First-principles data

[optB86b-vdW] Al2CS (space group I-42d): ΔH_f = -0.66 eV/atom
[r²SCAN] SrCaZn (space group Pnma): ΔH_f = -0.15 eV/atom
[r²SCAN] Li2Cu5Zn5 intermetallic (space group C2/m): ΔH_f = -0.10 eV/atom
[r²SCAN] X1-Gd2SiO5: ΔH_f = -3.57 eV/atom
[r²SCAN] neodymium ruthenium boride NdRu2B2 (space group Fddd): ΔH_f = -0.58 eV/atom
[r2SCAN+rVV10] Ba2P7Br (space group P21/m): ΔH_f = -0.94 eV/atom
[HSE06+D3] yttrium bismuth telluride YBiTe3 (space group R3m): ΔH_f = -0.95 eV/atom
[r²SCAN] Sc7In3 intermetallic (space group Cmmm): ΔH_f = -0.38 eV/atom